Simulation summary

compound & case & functional & remark & heaped or upright minus flat-lying energy difference [eV] \\
\hline
a 5-atom Sb cluster on bare MgO(100) & unreacted with the surface & rev-vdW-DF2 & the same calculation in r2SCAN+rVV10 missed its lab check; the program warned about an electronic state; the flat form isn't level & -0.46 \\
a 4-atom Pd cluster on bare TaC(100) & unreacted with the surface & r2SCAN+rVV10 & this method missed its lab check & 0.62 \\
supported Nb_6 cluster on a single layer of WS$_2$ & no chemical reaction with the support & HSE06+D3(BJ)//r2SCAN+rVV10 & the same calculation in r2SCAN+rVV10 missed its lab check & -2.60 \\
Zn_2/GaAs(110) (clean surface) & no chemical reaction with the support & rev-vdW-DF2 & the same calculation in r2SCAN+rVV10 missed its lab check & 0.21 \\
a 4-atom Co cluster on bare hexagonal La2O3(0001) & unreacted with the surface & rev-vdW-DF2 & the same calculation in r2SCAN+rVV10 missed its lab check & -0.32 \\
a 5-atom Ru cluster on bare GaN(10-10) & unreacted with the surface & r2SCAN+rVV10 & this method missed its lab check; a larger cell may hold a lower, longer shape & 0.47 \\
Mg_6 on ML 1T-PtSe$_2$ & no chemical reaction with the support & HSE06+D3(BJ)//r2SCAN+rVV10 & the same calculation in r2SCAN+rVV10 missed its lab check; a larger cell may hold a lower, longer shape; rests on an intact structure that is metastable against reacting with the surface; the flat form isn't level & -0.17 \\
4-atom indium cluster supported on the bare (10$\bar{1}$0) surface of wurtzite ZnO & no chemical reaction with the support & r2SCAN+rVV10 & this method missed its lab check & 0.96 \\
6-atom niobium cluster on the (100) surface of copper & no chemical reaction with the support & r2SCAN+rVV10 & this method missed its lab check & 1.14 \\
a 6-atom Pd cluster on TiN(111), with a full layer of O in the places of the next N & unreacted with the surface & RPBE & the same calculation in r2SCAN+rVV10 missed its lab check; the program warned about an electronic state; an idealized termination & -1.91 \\
a 2-atom Co cluster on bare monoclinic WO3(001) & unreacted with the surface & HSE06+D3(BJ)//r2SCAN+rVV10 & the same calculation in r2SCAN+rVV10 missed its lab check; an atom lies within the surface; the program warned about an electronic state & -0.25 \\
Mg_6/β-Mo$_2$N(001) (bare surface) & no chemical reaction with the support & r2SCAN+rVV10 & this method missed its lab check; a larger cell may hold a lower, longer shape; the slab's magnetism may be an artefact & 1.15 \\
a 5-atom Bi cluster on bare ZrN(100) & unreacted with the surface & r2SCAN+rVV10 & this method missed its lab check; the program warned about an electronic state; the flat form isn't level & 0.30 \\
a 6-atom Ag cluster on bare RuAl(110) & unreacted with the surface & PBEsol & the same calculation in r2SCAN+rVV10 missed its lab check; a larger cell may hold a lower, longer shape & 0.49 \\
supported Bi_3 cluster on hydroxylated α-Al$_2$O$_3$(0001) at a bridging-OH density of 15.3 nm⁻² & no chemical reaction with the support & rev-vdW-DF2 & the same calculation in r2SCAN+rVV10 missed its lab check; the flat form isn't level & 0.43 \\
Mn_5/TiC(100) (clean surface) & no chemical reaction with the support & r2SCAN+rVV10 & this method missed its lab check & 0.24 \\